{"compound": "P-3m1 MgBr2(0001) on R-3m NaInSe2(01-12)", "method": "r2SCAN+rVV10 with HSE06 band edges", "valence-band offset (film minus the substrate) [eV]": -1.36, "conduction-band offset (film minus the substrate) [eV]": 2.32}
{"compound": "trigonal MgBr2 (0001)/trigonal Er2O2Se (0001) heterointerface", "method": "r2SCAN+rVV10 with HSE06 band edges", "remark": "4f levels left out", "valence-band offset (film minus the substrate) [eV]": -3.70, "conduction-band offset (film minus the substrate) [eV]": -1.21}
{"compound": "orthorhombic LaGaO3 (110)/rhombohedral CsICl2 (01-12) heterointerface", "method": "r2SCAN+rVV10 with HSE06 band edges", "valence-band offset (film minus the substrate) [eV]": -0.349, "conduction-band offset (film minus the substrate) [eV]": 1.95}
{"compound": "hexagonal InN (10-10)/rock-salt NdN (100) heterointerface", "method": "r2SCAN+rVV10 with HSE06 band edges", "remark": "4f levels left out", "valence-band offset (film minus the substrate) [eV]": -0.788, "conduction-band offset (film minus the substrate) [eV]": -0.599}
{"compound": "cubic CaO (100)/cubic In2O3 (100) heterointerface", "method": "r2SCAN+rVV10 with HSE06 band edges", "valence-band offset (film minus the substrate) [eV]": 1.05, "conduction-band offset (film minus the substrate) [eV]": 3.76}
{"compound": "Fm-3m SrF2(111) on R-3m CdCN2(01-12)", "method": "r2SCAN+rVV10 with HSE06 band edges", "valence-band offset (film minus the substrate) [eV]": -3.96, "conduction-band offset (film minus the substrate) [eV]": 1.51}
{"compound": "cubic CaS (100)/tetragonal Sr2TiO4 (001) heterointerface", "method": "r2SCAN+rVV10 with HSE06 band edges", "valence-band offset (film minus the substrate) [eV]": 1.62, "conduction-band offset (film minus the substrate) [eV]": 1.48}
{"compound": "cubic NaF (100)/tetragonal InGaP2 (112) [zincblende (110)] heterointerface", "method": "r2SCAN+rVV10 with HSE06 band edges", "valence-band offset (film minus the substrate) [eV]": -4.44, "conduction-band offset (film minus the substrate) [eV]": 2.62}